a P-6m2 WN(10-10)/Imma Zn2SnO4(010) [spinel (110)] stack was studied in r²SCAN+rVV10 (remark: this method failed a lab check: work of separation), where its W_sep equals 2.09 J/m2.
Sb replacing Si at the interface between Si(111) and SiO2, abrupt interface structure (areal density 1.95 × 10¹⁴ cm⁻²) was studied in DFT-r2SCAN (remark: a nearly equal site gives another shift; includes band bending; an idealized interface; this method failed its lab check), where its electron potential energy step due to the dopant, SiO2 side minus Si side equals -0.55 eV.
Within r²SCAN with HSE06 band edges, a Ti3AlC2/Ga2AsP(001) Schottky contact (remark: this method failed its lab check) is found to have an Ec − EF at the interface of 0.75 eV and an EF − Ev at the interface of 1.06 eV.
the InxGa1−xSb (x = 0.9375)/In0.6875Al0.3125P0.1875Sb0.8125 interface on a (001) In0.9375Ga0.0625Sb substrate was studied in HSE06+SOC, where its conduction band discontinuity ΔEc (positive if higher in In0.6875Al0.3125P0.1875Sb0.8125) equals 0.193 eV, its valence band discontinuity ΔEv (positive if higher in In0.9375Ga0.0625Sb) equals 0.068 eV, its theoretical band gap Eg of In0.9375Ga0.0625Sb equals 0.063 eV and its theoretical band gap Eg of In0.6875Al0.3125P0.1875Sb0.8125 equals 0.324 eV.